formula, system, method, remark, result
α-cristobalite SiO2(101) with 4.9 NH2 per nm², "band of the antisymmetric N-H stretch of weakly hydrogen-bonded NH2 bonded to Si (8 modes per cell), 1.6 nm² cell", r2SCAN+rVV10, such values missed their lab check in r2SCAN+rVV10; one of several forms of this termination, harmonic wavenumber of the band's lowest mode 3577 cm-1; harmonic wavenumber of the band's highest mode 3612 cm-1
β-Si3N4(0001) with surface densities of 6.0 nm⁻² for NH2 and 6.0 nm⁻² for NH, "band of the rock of CH3 bonded to Si (mixed with the bend of NH bonded to two Si; the 3rd highest in wavenumber of 3 such; 2 modes per cell) at the reacting site after the step N-H* + SiMe3Cl → N-SiMe3* + HCl, slab model with a cell area of 1.5 nm²", r2SCAN+rVV10, "such values missed their lab check in r2SCAN+rVV10; the product may have lower forms; less sure, as it couples to atoms that were held", harmonic wavenumber of the band's lowest mode 667 cm-1; harmonic wavenumber of the band's highest mode 689 cm-1
hydrogen-terminated silicon (111) with one hydrogen atom on every surface atom, "band of the antisymmetric deformation of CH3 bonded to C (mixed with the scissor of CH2 bonded to C and N; 7 modes per cell) at the reacting site after the step Si-H* + Hf(NEtMe)4 → Si-Hf(NEtMe)3* + HNEtMe, slab model with a cell area of 1.2 nm²", r2SCAN+rVV10, the product may have lower forms, harmonic wavenumber of the band's lowest mode 1466 cm-1; harmonic wavenumber of the band's highest mode 1490 cm-1
Ge(100)-(2×1)-H phase with all dimers doubly occupied as H–Ge–Ge–H, "band of the antisymmetric C-H stretch of CH3 bonded to C (6 modes per cell) at the reacting site after the step Ge-H* + Hf(NEtMe)4 → Ge-Hf(NEtMe)3* + HNEtMe, slab model with a cell area of 1.3 nm²", r2SCAN+rVV10, the product may have lower forms, harmonic wavenumber of the band's lowest mode 3090 cm-1; harmonic wavenumber of the band's highest mode 3109 cm-1; harmonic wavenumber (as seen by a field normal to the surface) 3101 cm-1; harmonic wavenumber (as seen by a field parallel to the surface) 3095 cm-1